Q: What does r²SCAN give for niobium monosulfide [Fm-3m, no. 225]?
A: The enthalpy of formation is -0.61 eV per atom.